{"compound": "a-Ta2O5 with a surface OH coverage of 4.7 per nm²", "system": "reaction O-[C5H13O2Si]* + MoO2Cl2 → O-MoO2Cl* + [C5H13O2Si]Cl at a full inhibitor layer of trimethoxy(propyl)silane (bound by Si(nPr)(OMe)3 + H* → SiC5H13O2* + CH4O; 1.6 per nm²), less one molecule per cell,, surface cell area 1.27 nm²", "method": "ωB97M-V//r2SCAN+rVV10", "remark": "not checked against measurements; one patch of a glass that a learned potential made; the slab has a lower form", "reaction energy to the adsorbed products, relative to the separated reactants [eV]": -0.32}
{"compound": "Ru", "space_group": "P63/mmc", "system": "dissolved Co", "method": "optB86b-vdW on r2SCAN geometries", "remark": "the same calculation in r2SCAN missed its lab check on differences between solutes", "activation energy for vacancy-mediated diffusion at equilibrium, referenced to the most stable site [eV]": 4.86}